Computed values

formula  symmetry  method  result
rhombohedral YSc₃O₆  R3  GGA-PBE  computed minimum direct band gap 4.391 eV
orthorhombic In₃PAs₂  C222  PET-MAD-S 1.6 (machine-learned potential)  relative energy E_rel (reference: I4̄m2 ordering) -1.018 meV atom⁻¹